First-principles data

Crystal & Symmetry & Case & Theory & Remark & a$_{iso}$(²⁷Al) [MHz] & b(²⁷Al) = (A$_∥$ − A$_{iso}$)/2 [MHz] \\
\hline
α-alumina & R-3c & Fe in an interstitial position, charge -1, spin 1/2, about C1 symmetry, nucleus: Al with 6 O at 1.73 to 2.02 Å, 4.49 Å from the atom with the most spin & PBEsol on HSE06 geometries & this charge is never the stable one; the isotropic part lacks core polarization & -9.76 & -0.14 \\
wurtzite aluminum nitride & P6$_3$mc & Mg incorporated on the Al sublattice, charge 0, spin 1/2, about C3v symmetry, nucleus: Al with 4 N at 1.89 to 1.90 Å, 4.24 Å from the atom with the most spin, mean of 6 alike & DD-PBE0 on HSE06 geometries & the isotropic part lacks core polarization & -1.10 & 0.51 \\